reaction Rh(acac)3* → Rh(CH3C(O)CC(CH3)O)(acac)2* + H* on Al/Rh-terminated RhAl(110), acac: acetylacetonate by harmonic transition-state theory on r2SCAN+rVV10//rev-vdW-DF2 (remark: the same calculation in rev-vdW-DF2 missed its lab check on barriers; the barrier may be far too high, as the path may not begin at the reactant's lowest pose) -> log₁₀ of the forward rate constant kf (s⁻¹) at 200 °C 0.8, log₁₀ of the forward rate constant kf (s⁻¹) at 300 °C 3.0, log₁₀ of the forward rate constant kf (s⁻¹) at 400 °C 4.6, log₁₀ of the surface reaction probability per collision from the gas phase at 300 °C -1.4
hexagonal tantalum nitride in P-62m, vacancy-mediated migration of Fe, Ta-site substitutional–vacancy pair, vacancy also on the Ta site by RPBE on r2SCAN geometries (remark: the same calculation in r2SCAN missed its lab check; may not be converged with the cell's size) -> activation energy of diffusion at a fixed vacancy concentration 3.65 eV